Formula  System  Method  Remark  Work function [eV]
In$_{5}$GaSe$_{6}$  neutral Ga$_{\mathrm{Se}}$ center (site 5 of 6) in a sheet, 36-atom simulation cell  DFT (PBEsol)  doubtful  4.95